Calculated properties

a-HfO₂ with a surface OH coverage of 6.7 per nm², bis(dimethylamino)dimethylsilane adsorbed, 1.19 nm² cell by ωB97M-V//r²SCAN+rVV10 (remark: not checked against measurements; one patch of a glass that a learned potential made) → ΔE_ads for the molecularly adsorbed state (negative = stable) -1.39 eV
bare (110) face of molybdenum, MoCl5 adsorbed on a full inhibitor layer of diethyl sulfide (bound by Et2S → C2H5S* + C2H5*; 2.6 per nm²), 1.54 nm² cell by rev-vdW-DF2//r²SCAN+rVV10 (remark: not checked against measurements; the inhibitors move aside, over an unknown barrier) → ΔE_ads for the molecularly adsorbed state (negative = stable) -4.31 eV
bare (111) face of copper, (cyclopentadienyl)tris(dimethylamido)hafnium adsorbed on a full inhibitor layer of hexafluoroacetylacetone (enol) (bound by Hhfac → C5HO2F6* + ½ H2; 2.7 per nm²), 1.48 nm² cell by optB88-vdW//r²SCAN+rVV10 (remark: not checked against measurements) → ΔE_ads for the molecularly adsorbed state (negative = stable) -0.85 eV
amorphous Si₃N₄ with surface densities of 4.3 NH₂ and 4.3 NH per nm², tricarbonyl(1,3-cyclohexadiene)ruthenium adsorbed on a full inhibitor layer of acetic acid (bound by AcOH + NH2* → C2H3O2* + NH3; 4.3 per nm²), less one molecule per cell,, 1.16 nm² cell by optB88-vdW//r²SCAN+rVV10 (remark: not checked against measurements; one patch of a glass that a learned potential made; the slab has a lower form) → ΔE_ads for the molecularly adsorbed state (negative = stable) -0.97 eV
a-Ta₂O₅ with a surface OH coverage of 4.7 per nm², butylphosphonic acid adsorbed, 1.27 nm² cell by HSE06-D3(BJ)//r²SCAN+rVV10 (remark: not checked against measurements; one patch of a glass that a learned potential made; the slab has a lower form) → ΔE_ads for the molecularly adsorbed state (negative = stable) -2.28 eV
bare Ru(0001), MoCl5 adsorbed on a full inhibitor layer of acetylacetone (enol) (bound by Hacac → C5H7O2* + ½ H2; 2.5 per nm²), 1.57 nm² cell by r²SCAN+rVV10 (remark: not checked against measurements; it binds more strongly between the inhibitors; the adsorbed precursor is ionized, so this holds only at about one per cell) → ΔE_ads for the molecularly adsorbed state (negative = stable) -2.03 eV
amorphous Al2O3 with 7.2 OH per nm², H2 adsorbed on a full inhibitor layer of acetylacetone (enol) (bound by Hacac + OH* → C5H7O2* + H2O; 3.6 per nm²), 1.11 nm² cell by optB88-vdW//r²SCAN+rVV10 (remark: r2SCAN+rVV10 missed its lab check on layers' densities and losses; one patch of a glass that a learned potential made; the slab has a lower form) → ΔE_ads for the molecularly adsorbed state (negative = stable) -0.18 eV
amorphous MoO₃ surface bearing 4.1 OH groups per square nanometer, a model of the native oxide on Mo metal, HfCl4 adsorbed on a full inhibitor layer of 3-hexyne (bound by hexyne + H* → C6H11*; 2.7 per nm²), less one molecule per cell,, 1.46 nm² cell by rev-vdW-DF2//r²SCAN+rVV10 (remark: not checked against measurements; one patch of a glass that a learned potential made) → ΔE_ads for the molecularly adsorbed state (negative = stable) -0.86 eV